Computed values

Within OFR2, hexagonal Cu3 V1 in P63/mmc, hexagonal (remark: not the ground state; doubtful: it includes the strain energy of another functional's geometry) is found to have a formation enthalpy of 0.19 eV atom⁻¹. Within DFT-r2SCAN, cubic Bi4 Cu3 La3 in I-43d, cubic (+2% uniaxial strain along [110]) is found to have a calculated density of 9.255 g cm⁻³, an average distance from each atom to its closest neighbor of 2.879 Å, a shortest La–X distance (X in the first shell) of 3.083 Å, a maximum first-shell La–neighbour separation r_max of 3.607 Å and a mean lateral strain ε_lat of -0.441 %.